Computed values

Calculations on gaseous CrI⁻ (septet, anion of: chromium monoiodide) with PBE0-D3(BJ)//ωB97X-D3(BJ) (remark: the quintet is spin-contaminated, so the true gap may differ much; a ground state's spin is unsure) yield a ΔE_elec (quintet minus septet) of 0.44 eV.
With r2SCAN-D4//ωB97X-D3(BJ), we obtain for gaseous MoI⁻ (septet, anion of: molybdenum monoiodide) (remark: the quintet is spin-contaminated, so the true gap may differ much) a ΔE_elec (quintet minus septet) of 0.64 eV.
Calculations on gaseous MoBr⁻ (septet, anion of: molybdenum monobromide) with PBE0-D3(BJ)//ωB97X-D3(BJ) (remark: the quintet is spin-contaminated, so the true gap may differ much) yield a ΔE_elec (quintet minus septet) of 0.46 eV.
Calculations on gaseous Mo(O2CH)⁻ (septet, anion of: (formato)molybdenum) with B2GP-PLYP-D3(BJ)//ωB97X-D3(BJ) (remark: a ground state's spin is unsure) yield a ΔE_elec (quintet minus septet) of 0.07 eV.
With r2SCAN-D4//ωB97X-D3(BJ), we obtain for gaseous CrBr⁻ (septet, anion of: chromium monobromide) (remark: the quintet is spin-contaminated, so the true gap may differ much; a ground state's spin is unsure) a ΔE_elec (quintet minus septet) of 0.44 eV.
Calculations on gaseous MnI (name: manganese monoiodide) with PBE0-D3(BJ)//ωB97X-D3(BJ) (remark: the quintet is spin-contaminated, so the true gap may differ much) yield a ΔE_elec (quintet minus septet) of 0.66 eV.
Calculations on gaseous MnF (name: manganese monofluoride) with r2SCAN-D4//ωB97X-D3(BJ) (remark: the quintet is spin-contaminated, so the true gap may differ much) yield a ΔE_elec (quintet minus septet) of 0.83 eV.
Calculations on gaseous MoCp⁻ (septet, anion of: (cyclopentadienyl)molybdenum) with r2SCAN-D4//ωB97X-D3(BJ) (remark: the quintet is spin-contaminated, so the true gap may differ much) yield a ΔE_elec (quintet minus septet) of 0.70 eV.
Calculations on gaseous Mo(PMe3) (name: (trimethylphosphine)molybdenum) with r2SCAN-D4//ωB97X-D3(BJ) (remark: a ground state's spin is unsure) yield a ΔE_elec (quintet minus septet) of 0.56 eV.
With PBE0-D3(BJ)//ωB97X-D3(BJ), we obtain for gaseous Mo(N2) (name: (dinitrogen)molybdenum) a ΔE_elec (quintet minus septet) of 0.46 eV.
Calculations on gaseous Mo(EtCp)⁻ (septet, anion of: (ethylcyclopentadienyl)molybdenum) with ωB97M-V//ωB97X-D3(BJ) (remark: the quintet is spin-contaminated, so the true gap may differ much) yield a ΔE_elec (quintet minus septet) of 0.43 eV.
With r2SCAN-D4//ωB97X-D3(BJ), we obtain for gaseous CoF4⁺ (septet, cation of: cobalt tetrafluoride) (remark: the quintet is spin-contaminated, so the true gap may differ much; a ground state's spin is unsure) a ΔE_elec (quintet minus septet) of 0.14 eV.